Calculated properties

Q: What does DFT (r2SCAN) give for Ca2PdGa3 (Cm, monoclinic)?
A: The Ca 3d projected DOS at the Fermi level (states/eV per Ca atom) is 0.27, the Pd 4d projected DOS at the Fermi level (states/eV per Pd atom) is 0.15, the Ga 4s projected DOS at the Fermi level (states/eV per Ga atom) is 0.036 and the Ga 4p projected DOS at the Fermi level (states/eV per Ga atom) is 0.31.